HSE06 gives C on O's site next to C on O's site in monoclinic ZrO2 in P21/c (charge -1, spin 1/2, on the O site with 4 Zr at a mean 2.21 Å and the O site with 3 Zr at a mean 2.09 Å, about C1 symmetry, nucleus: Zr with 6 O at 2.08 to 2.29 Å and 1 C at 2.38 Å, 3.72 Å from the atom with the most spin) (remark: hardly checked against measurements for such a metal; this charge is never the stable one; much of the isotropic part may be the PAW potential's error; the isotropic part is numerically unsure by about 3 MHz; the orbital term is left out, and may be large; the isotropic part lacks core polarization) a zirconium-91 principal hyperfine coupling (smallest in magnitude) of 4.50 MHz, an A(⁹¹Zr) principal value (middle in magnitude) of 5.64 MHz and a ⁹¹Zr principal hyperfine coupling constant of largest magnitude of -9.30 MHz. HSE06 gives the (F$_{\mathrm{O}}$ + Y$_{\mathrm{Hf}}$) complex in ordered Hf$_{0.5}$Zr$_{0.5}$O$_{2}$ in Pc (polar orthorhombic phase, Hf and Zr in alternate (001) planes, charge +1, spin 1/2, on the O site with 2 Hf and 1 Zr at a mean 2.11 Å, about C1 symmetry, nucleus: Zr with 7 O at 2.09 to 2.26 Å, 2.12 Å from the atom with the most spin) (remark: a lower, rearranged state exists; the isotropic part is numerically unsure by about 3 MHz; the isotropic part lacks core polarization) a zirconium-91 principal hyperfine coupling (smallest in magnitude) of 10.6 MHz, an A(⁹¹Zr) principal value (middle in magnitude) of 10.6 MHz and a ⁹¹Zr principal hyperfine coupling constant of largest magnitude of 11.7 MHz.